Crystal & Case & Method & Remark & Result \\
\hline
low-density a-InGaZnO$_{4}$ model with ρ = 5.53 g·cm⁻³ & O atom (neighbours Ga at 1.84 Å (which has 4 O), Zn at 1.89 Å (4 O), Zn at 1.96 Å (4 O)), melt-quench model no. 1, without defects, 1 eV smearing, energy calibration from the experimental ZnO peak position & LAK with a full core hole on r2SCAN geometries & such values missed their lab check; a learned potential made the glass & onset of the O K-edge absorption (where the cross-section reaches 0.25 Mb) 532.21 eV; centroid of the O K-edge absorption (over 528 to 548 eV) 538.80 eV; peak energy of the O K-edge absorption (1st of 2 peaks) 534.0 eV; peak energy of the O K-edge absorption (2nd of 2 peaks) 537.4 eV \\
amorphous mixed oxide of indium, gallium and zinc in the atomic proportions 1:2:1 & mean spectrum of 8 random O atoms, melt-quench model no. 2, without defects, 1 eV smearing, energy calibration from the experimental ZnO peak position & r2SCAN with a full core hole & such values missed their lab check; a learned potential made the glass & onset of the O K-edge absorption (where the cross-section reaches 0.25 Mb) 531.99 eV; centroid of the O K-edge absorption (over 528 to 548 eV) 538.70 eV; peak energy of the O K-edge absorption (1st of 2 peaks) 535.0 eV; peak energy of the O K-edge absorption (2nd of 2 peaks) 537.7 eV \\
non-crystalline In-Zn oxide of metal composition In:Zn = 1:1 & O atom (neighbours Zn at 1.92 Å (which has 4 O), In at 2.18 Å (6 O), In at 2.23 Å (5 O), In at 2.38 Å (3 O); 3.76 Å from the defect) at an O vacancy (charge 0; the missing O was bonded to 2 In and 1 Zn; nearest metals In at 1.7 Å, Zn at 2.0 Å, In at 2.2 Å, In at 3.1 Å and Zn at 3.8 Å), 1 eV broadening, energies calibrated against the measured ZnO peak & LAK with a full core hole on r2SCAN geometries & such values missed their lab check; a learned potential made the glass & onset of the O K-edge absorption (where the cross-section reaches 0.25 Mb) 531.51 eV; centroid of the O K-edge absorption (over 528 to 548 eV) 538.11 eV; peak energy of the O K-edge absorption (1st of 4 peaks) 532.9 eV; peak energy of the O K-edge absorption (2nd of 4 peaks) 535.2 eV; peak energy of the O K-edge absorption (3rd of 4 peaks) 537.6 eV; peak energy of the O K-edge absorption (4th of 4 peaks) 541.1 eV \\
non-crystalline In-Ga oxide of metal composition In:Ga = 3:1 & O atom (neighbours In at 2.11 Å (which has 4 O), In at 2.19 Å (6 O), In at 2.27 Å (6 O), In at 2.45 Å (5 O); 2.59 Å from the defect) at an O vacancy (charge +2; the missing O was bonded to 3 In; nearest metals In at 2.3 Å, In at 2.5 Å, In at 2.6 Å, In at 2.6 Å and Ga at 3.5 Å), 1 eV broadening, energies calibrated against the measured ZnO peak & r2SCAN with a full core hole & such values missed their lab check; a learned potential made the glass & onset of the O K-edge absorption (where the cross-section reaches 0.25 Mb) 530.75 eV; centroid of the O K-edge absorption (over 528 to 548 eV) 537.72 eV; peak energy of the O K-edge absorption (1st of 4 peaks) 533.3 eV; peak energy of the O K-edge absorption (2nd of 4 peaks) 535.5 eV; peak energy of the O K-edge absorption (3rd of 4 peaks) 537.2 eV; peak energy of the O K-edge absorption (4th of 4 peaks) 538.9 eV \\
amorphous mixed oxide of indium, gallium and zinc in the atomic proportions 1:3:2 & O atom (of a hydroxyl; neighbours Zn at 2.03 Å (which has 5 O), In at 2.11 Å (6 O), Zn at 2.23 Å (6 O); H at 0.967 Å; 0.97 Å from the defect) at interstitial H (charge +1; as a hydroxyl; nearest metals Zn at 2.4 Å, In at 2.4 Å, Zn at 2.5 Å, Zn at 2.7 Å and Zn at 2.7 Å), 1 eV broadening, energies calibrated against the measured ZnO peak & LAK with a full core hole on r2SCAN geometries & such values missed their lab check; a learned potential made the glass & onset of the O K-edge absorption (where the cross-section reaches 0.25 Mb) 533.28 eV; centroid of the O K-edge absorption (over 528 to 548 eV) 539.23 eV; peak energy of the O K-edge absorption (1st of 3 peaks) 535.0 eV; peak energy of the O K-edge absorption (2nd of 3 peaks) 537.3 eV; peak energy of the O K-edge absorption (3rd of 3 peaks) 541.1 eV \\